Calculated properties

| Compound | Symmetry | Case | Functional | Remark | Result |
|---|---|---|---|---|---|
| Ni6HgIn | P-6m2 | (10-10) surface | DFT (r2SCAN) | on the NiHg side of (10−10), next to Ni | barrier to splitting gaseous CO2 in r2SCAN 0.38 eV; barrier to splitting adsorbed CO2 in r2SCAN 0.60 eV; transition-state energy for splitting CO2 in r2SCAN 0.38 eV; energy of CO2's fragments side by side in r2SCAN -0.74 eV |
| Ni3SnBi | Pnma | (001) surface | DFT (r2SCAN) | on (001), next to Ni | barrier to splitting gaseous CO2 in r2SCAN 0.90 eV; barrier to splitting adsorbed CO2 in r2SCAN 1.02 eV; transition-state energy for splitting CO2 in r2SCAN 0.90 eV |